Simulation summary

1. RuCl3(ads) → RuCl2(ads) + Cl(ads) on the Ru(0001) surface: harmonic transition-state theory on RPBE//rev-vdW-DF2 (remark: no saddle, as the path falls straight to the products) log10 k_f(200 °C) in s⁻¹ 12.9, log10 k_f(300 °C) in s⁻¹ 12.8, log10 k_f(400 °C) in s⁻¹ 12.7, log10(k_rev/s⁻¹) at 300 °C, per site at unit coverages 5.3
2. decomposition of adsorbed CH3CCHCC to adsorbed CH3CCH and adsorbed C2 on the Mo(321) surface: harmonic transition-state theory on RPBE//rev-vdW-DF2 (remark: the barrier may be far too high, as the path may not begin at the reactant's lowest pose) log10 k_f(200 °C) in s⁻¹ 3.7, log10 k_f(300 °C) in s⁻¹ 5.3, log10 k_f(400 °C) in s⁻¹ 6.4, log10(k_rev/s⁻¹) at 300 °C, per site at unit coverages -1.2